DFT results

crystal  symmetry  system  theory  surface energy [J/m2]
ordered InAs0.5Sb0.5(110)  Pmc2_1  11.6 Å thick  DFT-PBEsol  0.43